Task: estimate the r2SCAN result for CoB2 in Pmmn.
Answer: density 5.77 g/cc, signed distance to the hull of all other phases (positive above) 144 meV per atom, E_coh 5.72 eV atom⁻¹ and DOS at E_F 0.29 per eV per atom

Q: What does r2SCAN give for the (001) face of Ta4N5 in I4/m?
A: The WF is 2.92 eV.